Computed values

(110) surface of niobium carrying 3.3 Cl per nm² on the terrace, etch step *NbCl4 + *Cl → NbCl5(g) (the Nb is an adatom, and takes Cl from the terrace), surface unit cell of 1.23 nm² by RPBE//r2SCAN+rVV10 (remark: not checked against measurements) → reaction energy with the separated products as the final state 3.97 eV
clean Ir(111), C atom (bonded to 3 H and C; C-C 1.52 Å; 2.9 Å above the adsorbate-free surface's top heavy atom) of intact adsorbed AlEt3, adsorbate coverage of 0.98 per nm² by RPBE ΔSCF on r2SCAN+rVV10 geometries (remark: its lab check passed, but had no case like this; partly dissociated, with a bond stretched by over 18%) → C 1s core-level binding energy relative to EF (calibrated against one experimental peak) 284.07 eV
copper in place of an titanium atom in amorphous TiSi, unweighted average over sites by RPBE on r2SCAN geometries (remark: not checked against measurements; a learned potential made the glass; other atoms move most in some hops; some hops differ from the host atom's; sites were chosen for an easy hop of the host's atom) → activation energy of the vacancy hop relative to that of Ti itself (difference in barriers minus vacancy binding) -0.61 eV
the aqueous cleavage of the Si-C bond of Si(OH)3-CH2OH (a cluster model of a low-k film, as made or after a plasma) by HF2⁻, 3 further explicit waters, etchant at 1 mol/L, associative path by ωB97M-V/C-PCM//B3LYP-D4 (remark: this method missed its lab check; B3LYP-D4 and ωB97M-V disagree, so the saddle may be misplaced) → ΔG‡ at 25 °C (maximum rise in G from the reactants or any prior minimum) 141.3 kJ mol⁻¹, log₁₀(k_TST/s⁻¹) per bond (25 °C, [etchant] = 1 M) -12.0